Q: What does r²SCAN-D4//ωB97X-D3(BJ) give for the gas-phase dissociative electron attachment e⁻ + AlMe2(OEt) → AlMe(OEt)⁻ + CH3 (remark: not checked against measurements)?
A: The 0 K thermochemical limit for the reaction is 2.28 eV.

Q: What does r²SCAN-D4//ωB97X-D3(BJ) give for the gas-phase dissociative ionization e⁻ + CoCl2(NMe3) → CoCl2 + NMe3⁺ + 2 e⁻ (remark: not checked against measurements)?
A: The 0 K thermochemical limit for the reaction is 8.79 eV.

Q: What does ωB97M-V//ωB97X-D3(BJ) give for the F⁻ + CF$_{3}$CFCHCH$_{2}$ channel in DEA to gaseous C$_{2}$F$_{5}$CH=CH$_{2}$ (parent molecule: 3,3,4,4,4-pentafluoro-1-butene) (remark: not checked against measurements)?
A: The 0 K thermochemical limit for the reaction is 1.09 eV.

Q: What does B2GP-PLYP-D3(BJ)//ωB97X-D3(BJ) give for the gas-phase dissociative electron attachment e⁻ + LaCl2(NHMe) → LaCl(NHMe) + Cl⁻ (remark: not checked against measurements)?
A: The 0 K thermochemical limit for the reaction is 1.85 eV.

Task: estimate the ωB97M-V//ωB97X-D3(BJ) result for the gas-phase dissociative electron attachment e⁻ + Si(OMe)2(OEt) → Si(OMe)2 + OEt⁻ (remark: not checked against measurements).
Answer: 0 K thermochemical limit for the reaction 1.03 eV

Q: What does r²SCAN-D4//ωB97X-D3(BJ) give for the dissociation of an isolated GaCl(NH$_{2}$)$_{2}$ molecule into Ga(NH$_{2}$)$_{2}$ and Cl⁻ upon capture of a free electron (remark: not checked against measurements)?
A: The 0 K thermochemical limit for the reaction is 0.93 eV.

Q: What does ωB97M-V//ωB97X-D3(BJ) give for the gas-phase dissociative ionization e⁻ + CF3CH=CHF → CF3⁺ + CHF=CH + 2 e⁻ (parent molecule: (E)-1,3,3,3-tetrafluoropropene)?
A: The 0 K thermochemical limit for the reaction is 13.75 eV.

Task: estimate the r²SCAN-D4//ωB97X-D3(BJ) result for the gas-phase ion-pair formation e⁻ + Ni(CO)3(NMe3) → Ni(CO)2(NMe3)⁻ + CO⁺ + e⁻ (remark: not checked against measurements; the double hybrid and the other functionals disagree).
Answer: 0 K thermochemical limit for the reaction 15.04 eV

Task: estimate the PBE0-D3(BJ)//ωB97X-D3(BJ) result for the gas-phase dissociative electron attachment e⁻ + HfH2Cl2 → HfHCl2 + H⁻ (remark: not checked against measurements).
Answer: 0 K thermochemical limit for the reaction 2.59 eV

Q: What does CCSD(T)//ωB97X-D3(BJ) give for the gas-phase dissociative ionization e⁻ + ZrCl3(NHMe) → ZrCl3⁺ + NHMe + 2 e⁻ (remark: not checked against measurements)?
A: The 0 K thermochemical limit for the reaction is 11.99 eV.

Q: What does ωB97M-V//ωB97X-D3(BJ) give for the gas-phase dissociative electron attachment e⁻ + VO(OMe)3 → VO(OMe)2⁻ + OCH3 (remark: not checked against measurements)?
A: The 0 K thermochemical limit for the reaction is 2.13 eV.

Task: estimate the r²SCAN-D4//ωB97X-D3(BJ) result for the gas-phase dissociative electron attachment e⁻ + OsMe3 → OsMe2 + CH3⁻ (remark: not checked against measurements).
Answer: 0 K thermochemical limit for the reaction 2.72 eV

Task: estimate the B2GP-PLYP-D3(BJ)//ωB97X-D3(BJ) result for the dissociation of an isolated MoFCl$_{4}$ molecule into MoCl$_{4}$ and F⁻ upon capture of a free electron (remark: not checked against measurements).
Answer: 0 K thermochemical limit for the reaction 0.02 eV

Task: estimate the ωB97M-V//ωB97X-D3(BJ) result for the gas-phase ion-pair formation e⁻ + CH2=C=CH2 → CH2C≡CH⁺ + H⁻ + e⁻ (parent molecule: allene) (remark: not checked against measurements).
Answer: 0 K thermochemical limit for the reaction 11.72 eV

Task: estimate the PBE0-D3(BJ)//ωB97X-D3(BJ) result for the gas-phase dissociative ionization e⁻ + AlCl(OEt) → Al(OEt) + Cl⁺ + 2 e⁻ (remark: not checked against measurements).
Answer: 0 K thermochemical limit for the reaction 16.05 eV

Task: estimate the B2GP-PLYP-D3(BJ)//ωB97X-D3(BJ) result for the dissociation of an isolated HfFCl$_{2}$ molecule into HfCl$_{2}$ and F⁻ upon capture of a free electron (remark: not checked against measurements; spin-contaminated).
Answer: 0 K thermochemical limit for the reaction 3.45 eV

Q: What does ωB97M-V//ωB97X-D3(BJ) give for the gas-phase dissociative electron attachment e⁻ + ZnHPh → ZnH + Ph⁻ (remark: not checked against measurements)?
A: The 0 K thermochemical limit for the reaction is 2.41 eV.

Q: What does ωB97M-V//ωB97X-D3(BJ) give for the gas-phase dissociative ionization e⁻ + CH2C≡CH → CHCCH + H⁺ + 2 e⁻ (parent molecule: propargyl radical) (remark: not checked against measurements)?
A: The 0 K thermochemical limit for the reaction is 17.52 eV.

Task: estimate the B2GP-PLYP-D3(BJ)//ωB97X-D3(BJ) result for the appearance of Br⁺ from gaseous LaBr$_{2}$ under electron impact (co-products: LaBr + 2 e⁻) (remark: not checked against measurements; a ground state's spin is unsure).
Answer: 0 K thermochemical limit for the reaction 16.33 eV

Task: estimate the PBE0-D3(BJ)//ωB97X-D3(BJ) result for the gas-phase dissociative ionization e⁻ + SnEtCl3 → SnEtCl2 + Cl⁺ + 2 e⁻ (remark: not checked against measurements).
Answer: 0 K thermochemical limit for the reaction 16.65 eV

Task: estimate the PBE0-D3(BJ)//ωB97X-D3(BJ) result for the gas-phase dissociative electron attachment e⁻ + CFCl3 → CFCl2 + Cl⁻ (remark: not checked against measurements).
Answer: 0 K thermochemical limit for the reaction -0.43 eV

Task: estimate the PBE0-D3(BJ)//ωB97X-D3(BJ) result for the gas-phase dissociative electron attachment e⁻ + Sn(tBu) → Sn + tBu⁻ (remark: not checked against measurements; an atom's spin-orbit lowering may be too small).
Answer: 0 K thermochemical limit for the reaction 1.92 eV

Task: estimate the r²SCAN-D4//ωB97X-D3(BJ) result for the gas-phase dissociative electron attachment e⁻ + IrCp(CO)(NMe3) → IrCp(NMe3)⁻ (rearranged) + CO (remark: not checked against measurements).
Answer: 0 K thermochemical limit for the reaction 2.84 eV

Task: estimate the PBE0-D3(BJ)//ωB97X-D3(BJ) result for the gas-phase ion-pair formation e⁻ + SiH3(StBu) → SiH2(StBu)⁺ + H⁻ + e⁻ (remark: not checked against measurements).
Answer: 0 K thermochemical limit for the reaction 9.72 eV

Q: What does B2GP-PLYP-D3(BJ)//ωB97X-D3(BJ) give for the gas-phase dissociative electron attachment e⁻ + Mo(NtBu)H → MoH + NtBu⁻ (remark: not checked against measurements)?
A: The 0 K thermochemical limit for the reaction is 4.08 eV.

Task: estimate the PBE0-D3(BJ)//ωB97X-D3(BJ) result for the gas-phase dissociative ionization e⁻ + Ge(NMe2) → Ge + NMe2⁺ + 2 e⁻ (remark: not checked against measurements; an atom's spin-orbit lowering may be too small; a ground state's spin is unsure; the ion is taken intact, though it has a lower isomer).
Answer: 0 K thermochemical limit for the reaction 11.82 eV

Task: estimate the CCSD(T)//ωB97X-D3(BJ) result for the dissociation of an isolated IrO$_{2}$H$_{2}$ molecule into Ir(O)H$_{2}$ and O⁻ upon capture of a free electron (remark: not checked against measurements; some of this molecule's thresholds have a large triples correction).
Answer: 0 K thermochemical limit for the reaction 3.50 eV

Task: estimate the r²SCAN-D4//ωB97X-D3(BJ) result for the gas-phase ion-pair formation e⁻ + TaF5(NMe3) → TaF5⁻ + NMe3⁺ + e⁻ (remark: not checked against measurements).
Answer: 0 K thermochemical limit for the reaction 7.81 eV

Q: What does r²SCAN-D4//ωB97X-D3(BJ) give for gas-phase Mo(CO)₃⁺ production via e⁻ + Mo(CO)₃(PH₃) → Mo(CO)₃⁺ + PH₃ + 2e⁻ (remark: not checked against measurements)?
A: The 0 K thermochemical limit for the reaction is 9.49 eV.

Q: What does PBE0-D3(BJ)//ωB97X-D3(BJ) give for the gas-phase dissociative ionization e⁻ + ZrCl3(dmp) → ZrCl2(dmp)⁺ + Cl + 2 e⁻ (dmp: 3-dimethylaminopropyl) (remark: not checked against measurements)?
A: The 0 K thermochemical limit for the reaction is 10.43 eV.

Task: estimate the ωB97M-V//ωB97X-D3(BJ) result for the gas-phase dissociative electron attachment e⁻ + WOF4(NHMe2) → WF4(NHMe2)⁻ (as loosely held pieces) + O (remark: not checked against measurements; a ground state's spin is unsure).
Answer: 0 K thermochemical limit for the reaction 6.08 eV

Q: What does PBE0-D3(BJ)//ωB97X-D3(BJ) give for the process e⁻ + GeH$_{3}$(SH) → GeH$_{3}$⁻ + SH (DEA, gas phase) (remark: not checked against measurements)?
A: The 0 K thermochemical limit for the reaction is 1.70 eV.